DFT results

Formula	System	Functional	Remark	Activation barrier [eV]	Overall barrier (largest rise from any state to a later one, desorption included) [eV]
Si(111):H with one H per top Si	etch step (*Si)SiH2Cl → *SiH + SiHCl(g) (SiHCl leaving), surface unit cell of 1.15 nm²	RPBE//r²SCAN+rVV10	r2SCAN+rVV10 missed its lab check on barriers; the products lie above the transition state; the saddle covers only part of the step	1.70	1.81